Compound	Symmetry	Method	Mean atomic volume [A^3/atom]
Cs2NaGaCl6	No. 123	PET-OMat-S (machine-learned potential)	30.0